Computed values

optB88-vdW//r2SCAN+rVV10 gives tris(cyclopentadienyl)lanthanum adsorbed on amorphous HfO2 with 6.7 OH per 100 Å² of surface (A = 1.19 nm² per cell) (remark: not checked against measurements; one patch of a glass that a learned potential made) a molecular adsorption energy (negative if bound) of -1.67 eV.

r2SCAN+rVV10 predicts that TiI4 adsorbed on a full inhibitor layer of butanethiol (bound by BuSH → C4H9S* + ½ H2; 5.7 per nm²) on Ru(0001) (clean surface) (A = 1.57 nm² per cell) has a shortest distance from the molecule's I to an inhibitor's H of 3.09 Å, a height of the precursor's Ti above the undisturbed layer's top heavy atom of 3.2 Å and a net Bader charge of the adsorbed molecule of -0.36 e.

rev-vdW-DF2//r2SCAN+rVV10 predicts that tris(methylcyclopentadienyl)yttrium adsorbed on a full inhibitor layer of (dimethylamino)trimethylsilane (bound by SiMe3(NMe2) → SiC5H14N* + ½ H2; 2.0 per nm²), less one molecule per cell, on W(110) (clean surface) (A = 1.48 nm² per cell) (remark: not checked against measurements) has a molecular adsorption energy (negative if bound) of -2.22 eV.

rev-vdW-DF2//r2SCAN+rVV10 predicts that the reaction Ru(dmpd)2 → C14H21Ru* + H* (by C-H scission; Ru(dmpd)2 = bis(2,4-dimethylpentadienyl)ruthenium) at a full inhibitor layer of aniline (bound by aniline → C6H6N* + ½ H2; 5.4 per nm²) on Cu(111) (clean surface) (A = 1.48 nm² per cell) (remark: not checked against measurements; a surface atom is drawn up, over an unknown barrier; from a constrained structure, not a true saddle) has a transition-state energy (relative to the separated reactants) of 3.10 eV, an activation barrier (from the adsorbed state) of 3.56 eV and a shift of the transition-state energy by the inhibitor (inhibited less uninhibited surface, each at its best site) of 2.68 eV.

rev-vdW-DF2//r2SCAN+rVV10 gives the reaction Ru(cymene)(chd) → Ru(chd)* + cymene* (Ru(cymene)(chd) = (1,3-cyclohexadiene)(p-cymene)ruthenium) at a full inhibitor layer of acetic acid (bound by AcOH → C2H3O2* + ½ H2; 5.6 per nm²) on clean TiN(100) surface (A = 1.78 nm² per cell) (remark: not checked against measurements; a surface atom is drawn up, over an unknown barrier; from a constrained structure, not a true saddle; its electronic state is in doubt; the inhibitors move aside, over an unknown barrier) a transition-state energy (relative to the separated reactants) of 5.92 eV, an activation barrier (from the adsorbed state) of 6.42 eV and a shift of the transition-state energy by the inhibitor (inhibited less uninhibited surface, each at its best site) of 5.90 eV.

transition-state theory on optB88-vdW//r2SCAN+rVV10 predicts that the reaction O-[C5H10F3Si]* + HfCl4 → O-HfCl3* + [C5H10F3Si]Cl at a full inhibitor layer of (dimethylamino)dimethyl(3,3,3-trifluoropropyl)silane (bound by SiMe2(C2H4CF3)(NMe2) + H* → SiC5H10F3* + C2H7N; 2.1 per nm²), less one molecule per cell, on amorphous SiO2 with 4.1 OH per 100 Å² of surface (surface cell area 1.45 nm², p = 10 Pa) (remark: not checked against measurements; one patch of a glass that a learned potential made; the slab has a lower form; with estimated vibrations) has a log10 of the net rate per site in s⁻¹, ignoring competing reactions (150 °C) of -3.9, a log10 of the net rate per site in s⁻¹, ignoring competing reactions (250 °C) of -3.3 and a log10 of the net rate per site in s⁻¹, ignoring competing reactions (350 °C) of -2.9.

rev-vdW-DF2//r2SCAN+rVV10 gives the reaction C5H14NSi* → CH2* + C4H12NSi* at a full inhibitor layer of (dimethylamino)trimethylsilane (bound by SiMe3(NMe2) → SiC5H14N* + ½ H2; 2.0 per nm²) on Mo(110) (clean surface) (A = 1.54 nm² per cell) (remark: r2SCAN+rVV10 missed its lab check on layers' densities and losses; the products may lie far above their lowest places) a reaction energy (to the adsorbed products) of -0.27 eV.

transition-state theory on rev-vdW-DF2//r2SCAN+rVV10 gives dicarbonyl(cyclopentadienyl)cobalt adsorbed on a full inhibitor layer of acetylacetone (enol) (bound by Hacac → C5H7O2* + ½ H2; 2.7 per nm²) on Co(0001) (clean surface) (A = 1.47 nm² per cell) (remark: not checked against measurements; with estimated vibrations) a log10 of the rate constant of molecular desorption in s⁻¹ (150 °C) of 12.9.

optB88-vdW//r2SCAN+rVV10 gives MoCl5 adsorbed on a full inhibitor layer of butylphosphonic acid (bound by BuPO3H2 + OH* → PC4H10O3* + H2O; 3.4 per nm²), less one molecule per cell, on amorphous MoO3 with 4.1 OH per nm² (a model of molybdenum's native oxide) (1.46 nm² cell) (remark: not checked against measurements; includes a rearrangement of the surface; one patch of a glass that a learned potential made; the reference layer relaxed to a lower form) a molecular adsorption energy (negative if bound) of -1.21 eV.